Calculated properties

zinc blende gallium monoarsenide, N atom occupying an As lattice site neighboring a Ga antisite on the As site, charge -1, spin 1/2, about C1 symmetry, nucleus: As with 4 Ga at 2.46 to 2.51 Å, 3.88 Å from the atom with the most spin by HSE06 hybrid DFT (remark: the isotropic part lacks core polarization; in a test radical the isotropic part was over 25% off the all-electron value) => isotropic part of the ⁷⁵As hyperfine interaction 48.2 MHz, ⁷⁵As anisotropic hyperfine constant b (A∥ = a + 2b) 21.3 MHz